{"formula": "diamond cubic silicon", "case": "C-S pair (CSi–SSi), charge +1, spin 1/2, about C3v symmetry, nucleus: C with 3 Si at 1.91 Å, part of the defect and with the most spin", "xc": "r²SCAN on HSE06 geometries", "remark": "sensitive to the k-mesh; rough, as it's sensitive to the k-mesh; in a test radical the isotropic part was over 25% off the all-electron value", "carbon-13 contact hyperfine coupling [MHz]": 114, "b(¹³C) (where A∥ = a + 2b) [MHz]": 49.5}
{"formula": "hexagonal VN (vanadium nitride)", "sg": "P-6m2", "case": "N-site Ru (Ru_N)", "xc": "RPBE on r²SCAN geometries", "remark": "not checked against measurements", "dissolution energy of Ru with bulk Ru and N2 as reference states [eV]": 8.73}
{"formula": "amorphous In-Ga-Zn oxide (In:Ga:Zn = 4:2:3)", "case": "O atom (neighbours Ga at 1.93 Å (which has 3 O), Ga at 1.96 Å (4 O), Zn at 1.99 Å (4 O), In at 2.26 Å (5 O); 2.81 Å from the defect) at an O vacancy holding one H (charge +1; as H on metal; the missing O was bonded to 1 In, 1 Ga and 2 Zn; nearest metals Ga at 1.7 Å, Zn at 2.1 Å, In at 2.5 Å, Zn at 2.8 Å and Zn at 3.5 Å)", "xc": "r²SCAN ΔSCF", "remark": "not checked against measurements; a learned potential made the glass; without the cell's charged background, about 0.2 eV higher per unit of positive charge", "O 1s core-level binding energy shift relative to the O average in the defect-free film [eV]": 0.74}
{"formula": "gas-phase dissociative ionization e⁻ + GaMe2(SH) → GaMe2 + SH⁺ + 2 e⁻", "xc": "r²SCAN-D4//ωB97X-D3(BJ)", "remark": "not checked against measurements", "thermodynamic threshold energy at 0 K [eV]": 14.12}
{"formula": "OH-terminated a-SiO2, 4.1 OH/nm²", "case": "etch step (*O)SiF3 + HF(g) + H2O(g) → *OH + H2O(g) + SiF4(g) (HF breaking the last Si-O back bond, with H2O as the proton's relay; once the site has reacted with 2 HF), at a site where one Si atom starts bonded to F at 1.56, F at 1.57, F at 1.57, O at 1.60 Å, 1.45 nm² cell", "xc": "r²SCAN+rVV10", "remark": "one patch of a glass that a learned potential made; one site of one small amorphous model; the surface is metastable, as it has a lower form", "ZPE correction to ΔE_coads of both molecules before reaction [eV]": 0.18, "zero-point vibrational energy correction to the overall reaction energy, separated reactants to separated products [eV]": 0.08}
{"formula": "fluorinated monoclinic HfO2(-111) surface at a F coverage of 18.3 nm⁻²", "case": "reaction Hf* + F* + C2H6(g) → Hf(C2H5)* + HF(g) at a top Hf atom (originally bonded to already come out onto the surface, 6.3 Å from its site, and has 6 F), in a rebuilt form of the surface, 1.31 nm² cell", "xc": "rev-vdW-DF2//r²SCAN+rVV10", "remark": "not checked against measurements; the surface has many rebuilt forms, and lower ones may exist; the surface is metastable, as it has a lower form", "ΔE_uptake of the ligand [eV]": 2.33}
{"formula": "aqueous-phase scission of the silicon–oxygen bond in Si(OH)F2-OSiH3 (a molecular model for SiO2) by the F⁻ ion", "case": "3 further explicit waters, etchant at 1 mol/L, associative path", "xc": "DLPNO-CCSD(T)/CBS//B3LYP-D4 plus ωB97M-V/SMD solvation", "remark": "this method missed its lab check; no saddle was found, so a constrained structure stands in for it", "ΔG_TS1 relative to the sum of the isolated reactants (Si–F bond making, T = 25 °C) [kJ mol⁻¹]": 37.9}
{"formula": "Ir(111) at a terrace loading of 1.0 Br/nm²", "case": "etch step *IrBr2 + *Br → IrBr3(g) (the Ir is an adatom, and takes Br from the terrace), 1.02 nm² cell", "xc": "rev-vdW-DF2//r²SCAN+rVV10", "remark": "not checked against measurements; a higher saddle may lie on the way; the product is barely a minimum", "ETS − E_products(ads) [eV]": 0.04}
{"formula": "Cu(111) (clean surface)", "case": "reaction Hf(OtBu)4 → Hf(OtBu)3* + OtBu* (Hf(OtBu)4 = tetrakis(tert-butoxo)hafnium) at a full inhibitor layer of aniline (bound by aniline → C6H6N* + ½ H2; 5.4 per nm²), less one molecule per cell,, 1.48 nm² cell, gas at 10 Pa", "xc": "transition-state theory on optB88-vdW//r²SCAN+rVV10", "remark": "not checked against measurements; a surface atom is drawn up, over an unknown barrier; from a constrained structure, not a true saddle; the final products' energy is unknown; the inhibitors move aside, over an unknown barrier; with estimated vibrations", "log10 of the site-normalised net rate (s⁻¹) at 150 °C, parallel reactions not considered": -39.2, "log10 of the site-normalised net rate (s⁻¹) at 250 °C, parallel reactions not considered": -32.6, "log10 of the site-normalised net rate (s⁻¹) at 350 °C, parallel reactions not considered": -28.0}
{"formula": "AlN(10-10), with one NH2 on each top Al and one H on each top N", "case": "band of the scissor of NH2 bonded to Al (3 modes per cell) at the reacting site before the step N-H* + Hf(NEtMe)4 → N-Hf(NEtMe)3* + HNEtMe, 0.9 nm² cell", "xc": "rev-vdW-DF2", "remark": "not checked against measurements", "IIR per cell (E ⊥ surface) [km/mol]": 47}
{"formula": "bulk SiGe (F-43m) in which Ga substitutes for 6.25% of the Si (N_Ga = 1.5×10²¹ cm⁻³)", "case": "ordered alloy, periodic array of neutral dopants, at the undoped r2SCAN lattice, no spin-orbit coupling", "xc": "TASK on r²SCAN geometries", "remark": "not checked against measurements", "free-hole-to-acceptor ratio p/NA": 1}
{"formula": "O3≡Ge• dangling bond near the GeO2/Ge(001) interface", "case": "3.7 Å into the amorphous GeO2 from interface 2, total charge 0, reaction: Ge-H + H2O → Ge-OH + H2", "xc": "HISS + transition-state theory with a kT/h prefactor", "remark": "one path at one site in one model; not checked against measurements", "log10 of the forward rate constant (s⁻¹) from the ZPE-corrected barrier at 125 °C": -16.1, "log10 of the forward rate constant (s⁻¹) from the ZPE-corrected barrier at 400 °C": -4.0}
{"formula": "amorphous Al2O3 film surface with an areal OH density of 7.2/nm²", "case": "reaction O-H* + Hf(MeCp)2Me(OMe) → O-Hf(MeCp)2(OMe)* + CH4 (Hf(MeCp)2Me(OMe) = methoxo(methyl)bis(methylcyclopentadienyl)hafnium), 2.22 nm² cell, gas at 10 Pa", "xc": "transition-state theory on r²SCAN+rVV10", "remark": "this method missed its lab check on sticking probabilities; includes a rearrangement of the surface; one patch of a glass that a learned potential made; the slab has a lower form", "Arrhenius activation energy for reaction from the adsorbed state (250 °C) [eV]": 0.56, "log10 of the forward prefactor in s⁻¹ at 250 °C, with the adsorbed state as the initial state": 13.2, "log10[k(250 °C)/s⁻¹] for the adsorbed precursor state reacting": 7.8}
{"formula": "amorphous In-Ga-Zn-O (In:Ga:Zn = 1:1:4)", "case": "O atom (bonded to 2 In and 2 Zn; to 3 In and 1 Zn without the defect; 2.99 Å from the defect) at an O vacancy holding one H (charge +1; as H on metal; the missing O was bonded to 4 Zn; nearest metals Zn at 2.1 Å, Zn at 2.3 Å, Zn at 2.4 Å, Zn at 2.6 Å and Zn at 3.3 Å)", "xc": "r2SCAN meta-GGA", "remark": "not checked against measurements; a learned potential made the glass; includes a lasting rearrangement of the glass; without the cell's charged background, about 0.2 eV higher per unit of positive charge; with the core hole its sign may differ", "O 1s binding energy shift in the initial-state approximation, relative to the O mean in the pristine film [eV]": -0.08, "ΔEB(O 1s, initial state) with respect to the same site in the defect-free cell [eV]": 0.23}
{"formula": "Ru(0001) (clean surface)", "case": "reaction HfCp2Cl2 → Hf(C5H5)2Cl* + Cl* (HfCp2Cl2 = dichlorobis(cyclopentadienyl)hafnium) at a full inhibitor layer of aniline (bound by aniline → C6H6N* + ½ H2; 1.9 per nm²), less one molecule per cell,, 1.57 nm² cell, gas at 10 Pa", "xc": "transition-state theory on optB88-vdW//r²SCAN+rVV10", "remark": "not checked against measurements; an unconfirmed saddle; with estimated vibrations", "Arrhenius activation energy for reaction from the adsorbed state (250 °C) [eV]": 0.11, "log10[k(250 °C)/s⁻¹] for the adsorbed precursor state reacting": 12.1, "log kb (base 10, backward reaction, s⁻¹) at 250 °C": 10.0, "log10 of the reaction probability at 250 °C": -3.2}
{"formula": "beta-silicon carbide", "case": "Si-site Ru (RuSi), in its lowest form at each charge", "xc": "HSE06 hybrid DFT", "remark": "not checked against measurements", "minimum principal component of the elastic dipole tensor, charge state +1, Fermi level at the valence band maximum (positive for expansion) [eV]": 5.6, "elastic dipole tensor, middle principal component, q = +1, EF at VBM, positive if the defect expands the lattice [eV]": 5.6, "maximum eigenvalue of the elastic dipole tensor Pij for q = +1 and EF = E_VBM (positive = expansive) [eV]": 7.4}
{"formula": "reaction AlCl* → Al* + Cl* on Al/Ni-terminated NiAl(110) precovered with 10.7 O per nm²", "case": "0.94 nm² cell", "xc": "optB88-vdW//rev-vdW-DF2", "remark": "the same calculation in rev-vdW-DF2 missed its lab check on clean surfaces' barriers; the surface itself rearranges; only an estimate, as no saddle converged; the top lies below the separated reactants or products", "Ea from the adsorbed reactant [eV]": 1.04, "reverse Ea relative to isolated adsorbed products [eV]": -0.48}
{"formula": "a-InGaZnO4 (cooling rate 270 K/ps)", "case": "O atom (bonded to 2 In and 1 Ga; to 3 In and 1 Ga without the defect; 2.87 Å from the defect) at an O vacancy holding one H (charge +1; as H on metal; the missing O was bonded to 1 In and 3 Zn; nearest metals Zn at 1.9 Å, Zn at 2.3 Å, In at 2.6 Å, Zn at 2.9 Å and Ga at 3.2 Å)", "xc": "r2SCAN meta-GGA", "remark": "such values missed their lab check; a learned potential made the glass; includes a lasting rearrangement of the glass", "oxygen-17 quadrupolar coupling C_Q [MHz]": 5.49, "EFG asymmetry parameter η": 0.49}
{"formula": "wurtzite beryllium oxide", "sg": "P63mc", "case": "Be-site Ni (NiBe), in the growth that favours it most, with chemical potentials relative to the elements of -1.31 eV for Ni and -4.85 eV for Be", "xc": "r²SCAN with HSE06 band edges", "remark": "not checked against measurements", "energy of formation for net charge +2 with the electron chemical potential at the VBM [eV]": -0.93, "energy of formation for net charge +1 with the electron chemical potential at the VBM [eV]": -0.59, "energy of formation for net charge 0 with the electron chemical potential at the VBM [eV]": 1.86, "energy of formation for net charge -1 with the electron chemical potential at the VBM [eV]": 7.59, "energy of formation for net charge -2 with the electron chemical potential at the VBM [eV]": 15.41, "formation energy with the Fermi level at midgap [eV]": 1.86}
{"formula": "H3O⁺-promoted hydrolysis of the Si–N bond of the Si3N4 model cluster Si(NH2)3-NHSi(NH2)3 in water", "case": "3 further explicit waters, etchant at 1 mol/L, associative path", "xc": "PBE0-D3(BJ)/SMD//B3LYP-D4", "remark": "this method missed its lab check; probably overstates the barrier, as another protonated group would leave first; another path, with a much lower barrier, may be taken instead; ωB97M-V's Si-N barriers are far below those from measured etch rates", "Gibbs free energy of activation ΔG‡ at 25 °C for the greatest climb from the reactants or any previously reached minimum [kJ mol⁻¹]": 56.5, "per-bond log10 TST rate (rate in s⁻¹) for 1 M etchant at T = 25 °C": 2.9}
{"formula": "hydroxylated (-111) face of monoclinic-phase ZrO2 bearing 4.5 bridging OH groups per square nanometer", "case": "surface Zr atom (bonded to 6 O, and to N of the adsorbate; 1.5 Å below the adsorbate-free surface's top heavy atom; one of 2 alike) beside the adsorbed product of the step O-H* + Zr(NEtMe)4 → O-Zr(NEtMe)3* + HNEtMe, coverage 0.75 per nm²", "xc": "PBEsol ΔSCF on r²SCAN+rVV10 geometries", "remark": "its lab check passed, but had no case like this; the product may have lower forms; less sure for a transition metal in a compound", "XPS chemical shift of Zr 3d5/2 from the substrate component [eV]": -0.04}
{"formula": "gaseous triaz", "case": "name: the neutral radical of the 1,3-diisopropyltriazenido ligand", "xc": "ωB97M-V//ωB97X-D3(BJ)", "N 2p component of the MO hosting the attached electron after geometry relaxation of the anion [%]": 89, "C 2p component of the MO hosting the attached electron after geometry relaxation of the anion [%]": 6, "RMS orbital radius of the additional electron in the relaxed negative ion [angstrom]": 1.8}
{"formula": "polar Pca2₁ phase of ZrO2 doped with N on 3.12% of anion sites and compensated by vacancies on 1.56% of O sites", "case": "stress-free, Zr32O61N2 cell, uniform polarization reversal with the polar and spacer layers swapping roles", "xc": "r²SCAN+rVV10", "remark": "this method missed its lab check; real films switch at far lower fields", "forward-switching intrinsic Ec, from the steepest gradient of the energy–polarization path [MV/cm]": 8.8, "backward intrinsic coercive field (maximum-slope estimate from the switching path) [MV/cm]": 5.4}
{"formula": "a Si vacancy near the interface of Si4O5N2 on Si(001)", "case": "1.8 Å into the Si from interface 2, at a site bonded to 4 Si, Fermi level at the VBM of Si, against Si", "xc": "HISS", "remark": "one site in one model; not checked against measurements", "ΔHf (q = +2) [eV]": 3.56}
{"formula": "bare (100) face of TiN", "case": "reaction SiMe3Cl → SiMe3* + Cl* (SiMe3Cl = chlorotrimethylsilane), 1.16 nm² cell", "xc": "optB88-vdW//r²SCAN+rVV10", "remark": "not checked against measurements", "energy change of reaction from isolated reactants to adsorbed products [eV]": -0.88}
{"formula": "beta-Si3N4", "sg": "P63/m", "case": "C on N's site next to C on Si's site, charge +2, spin 1/2, on the N site with 3 Si at a mean 1.73 Å, about Cs symmetry, nucleus: Si with 3 N at 1.73 to 1.77 Å and 1 C at 1.95 Å, 1.95 Å from the atom with the most spin", "xc": "PBEsol on HSE06 geometries", "remark": "the isotropic part lacks core polarization", "A_iso(²⁹Si) [MHz]": 37.8, "b(²⁹Si) (A∥ = a + 2b) [MHz]": 1.76}
{"formula": "crystalline InGaZnO4 (R3m) at a substitutional Hf doping level of 3.1×10²¹/cm³ (Zn-site fraction 25%)", "case": "crystal with Ga and Zn in separate layers, periodic array of neutral dopants, at the undoped r2SCAN lattice, no spin-orbit coupling", "xc": "TASK on r²SCAN geometries", "remark": "not checked against measurements; the valence band edge is ill-defined", "shift on doping of the fourth-lowest level into which the valence band edge splits [eV]": -0.574, "spectral weight of the fourth-lowest level into which the valence band edge splits [%]": 33}
{"formula": "zinc-blende gallium arsenide", "sg": "F-43m", "case": "Ga-site Er (ErGa)", "xc": "DD-RSH-CAM", "nearest-neighbour Er–As distance, charge state 0 [angstrom]": 2.67, "distance of the Er atom from the lattice site, charge 0 [angstrom]": 0.22}
{"formula": "slab model of the orthorhombic Pca21 Hf0.5Zr0.5O2 (001) surface (free-standing, 6 cation layers)", "case": "polar axis c, Hf and Zr in alternate planes, with 1 × (3 O replaced by 2 N) on each face per 26 Å² cell, faces named by its polarization as cut", "xc": "r²SCAN+rVV10", "remark": "not checked against measurements; the film left that phase as it relaxed, and what it became depends on the search", "interlayer separation Δz between cation planes 1 and 2 (plane 1 at the positive polar surface) [angstrom]": 2.272, "interlayer separation Δz between cation planes 2 and 3 (plane 1 at the positive polar surface) [angstrom]": 2.812, "interlayer separation Δz between cation planes 3 and 4 (plane 1 at the positive polar surface) [angstrom]": 2.319, "interlayer separation Δz between cation planes 4 and 5 (plane 1 at the positive polar surface) [angstrom]": 2.809, "interlayer separation Δz between cation planes 5 and 6 (plane 1 at the positive polar surface) [angstrom]": 2.244}
{"formula": "the reaction cyclo[CH(O)CH2CH2CHCHCH]* + O* → cyclo[CH(O)CH2CHCHCHCH]* + OH* on Mo(110)", "xc": "harmonic transition-state theory on RPBE//rev-vdW-DF2", "log10 of the forward reaction rate per site in s⁻¹ at unit coverages and 200 °C": -2.4, "log10 of the forward reaction rate per site in s⁻¹ at unit coverages and 300 °C": 0.2, "log10 of the forward reaction rate per site in s⁻¹ at unit coverages and 400 °C": 2.1, "log10 of the reverse rate coefficient in s⁻¹ per surface site at 300 °C, for unit coverages of the reacting species": 6.3}
{"formula": "W(110) (clean surface)", "case": "reaction Mo(NtBu)2(NMe2)2 → Mo(NtBu)(NMe2)2* + NtBu* (Mo(NtBu)2(NMe2)2 = bis(tert-butylimido)bis(dimethylamido)molybdenum) at a full inhibitor layer of aniline (bound by aniline → C6H6N* + ½ H2; 2.0 per nm²), 1.48 nm² cell, gas at 10 Pa", "xc": "transition-state theory on optB88-vdW//r²SCAN+rVV10", "remark": "not checked against measurements; an unconfirmed saddle; with estimated vibrations", "log10[k(250 °C)/s⁻¹] for the adsorbed precursor state reacting": -14.1}
{"formula": "amorphous In-Ga-Zn oxide (In:Ga:Zn = 1:1:2)", "case": "In atom (bonded to 5 O; 2.78 Å from the defect) at interstitial H (charge -1; as a hydroxyl; nearest metals Zn at 2.5 Å, Zn at 2.5 Å, Zn at 2.6 Å, Ga at 2.7 Å and In at 2.8 Å)", "xc": "r2SCAN meta-GGA", "remark": "not checked against measurements; a learned potential made the glass; metals trap two of the electrons, and in HSE06 such forms are almost never as stable as charge +1; includes a lasting rearrangement of the glass; without the cell's charged background, about 0.2 eV higher per unit of positive charge; with the core hole its sign may differ", "In 1s binding energy shift in the initial-state approximation, relative to the In mean in the pristine film [eV]": 0.17, "ΔEB(In 1s, initial state) with respect to the same site in the defect-free cell [eV]": 0.03}